When the (010) surface of SnSi5 [Imm2] (11.9 Å film, hydrogen-capped) is calculated with HSE06@PBE, the ionization potential (IP) is 4.6 eV. We ran r²SCAN on a sheet of BiSnSbSe4 (remark: doubtful) and found that its ionization potential (IP) is 5.7 eV. We ran GGA-PBEsol on a sheet of MgZnBr4 (magnesium zinc bromide) and found that its ionization potential (IP) is 7.1 eV. When the (100) facet of BSbO4 [#82] (film thickness 7.2 Å) is calculated with HSE06@PBE, the ionization potential (IP) is 7.9 eV.